boron monoarsenide (P6$_{3}$mc, No. 186), hydrogen interstitial
functional: the study of a defect (r²SCAN, against HSE06's band edges)
energy of formation of the defect with the Fermi energy at the gap centre, in the growth limit that favours it: 3.06 eV